Calculated properties

compound, space group, system, method, me* [m0]
alpha-aluminium trifluoride, #167, fixed GaF3 cell, rSCAN, 0.54